Ru2Co3Rh (Pmm2) by r2SCAN => density of states within about 0.2 eV of the Fermi energy 0.914 states/eV per atom, maximum spin magnetic moment on a single atom 2.060 Bohr magnetons
MgMnCoPt (P-42m), under biaxial strain of -1% in the (100) plane by r2SCAN => density of states within about 0.4 eV of the Fermi energy 0.624 states/eV per atom, spin polarisation near the Fermi level -37.57 %, maximum spin magnetic moment on a single atom 3.727 Bohr magnetons, energy relative to the unstrained structure 1.074 meV/atom, mean in-plane stress (negative in compression) -1.133 GPa